Computed values

Cu₃SbSe₃ in No. 62 | r²SCAN | DOS-weighted average of E − E_VBM over occupied Se 4p states: -3.96 eV
Ba₂CaPt₄Zn₃ in No. 115 | r²SCAN | DOS at EF with SOC: 0.37 per eV per atom
Sn₂P₂O₇ (ditin pyrophosphate) in No. 2 | r²SCAN+rVV10 | stiffness coefficient c24: -3.1 GPa | stiffness coefficient c25: -1.5 GPa | stiffness coefficient c26: -1.4 GPa | stiffness coefficient c34: -1.0 GPa | stiffness coefficient c35: 15.1 GPa | stiffness coefficient c36: -1.7 GPa
TiAl3-type Pd₃Tl in No. 139 | r²SCAN | ρλ along the worst axis: 13.2 ×10⁻¹⁶ Ω m²
Pd5Cu2Ag5 in C2/m | r²SCAN | CIELAB lightness L*: 80 | CIE 1976 a* coordinate: 1 | CIE 1976 b* coordinate: 5 | C*ab: 5
CsUSeS in R3m | r²SCAN+rVV10 | average Bader volume per Cs atom: 36.8 Å³ | average Bader volume per U atom: 22.3 Å³ | average Bader volume per Se atom: 36.1 Å³ | average Bader volume per S atom: 31.8 Å³
CsLi₂(NH₂)₃ in No. 63 | r²SCAN+rVV10 shifted to the HSE06 gap | direct optical absorption onset E_onset at 1 μm⁻¹: 3.72 eV | theoretical offset of the absorption onset above the band gap: 0.03 eV | direct optical absorption onset E_onset at 10 μm⁻¹: 5.79 eV | coefficient of direct absorption for 589 nm light: 0.00 per μm | limiting efficiency of a 0.5-micrometre-thick solar cell based on the direct absorption spectrum: 0.5 %
KBe₂PuCl₈ in No. 148 | r²SCAN+rVV10 | average electron effective mass: 31.00 m₀